Q: What does r2SCAN give for a neutral Sn-on-Bi antisite in Au2In2SnBi [R3m] (24-atom cell, from the pure elements)?
A: The defect formation energy is -0.2 eV.

Task: estimate the MACE-MPA-0 (machine-learned potential) result for V_Pt^0 (site 2 of 4) in Pt9In2Bi [P4/mmm] (24-atom cell, from the pure elements).
Answer: defect formation energy 0.8 eV